CoMn (Pnma, no. 62) by PBEsol → bulk modulus B0 310 GPa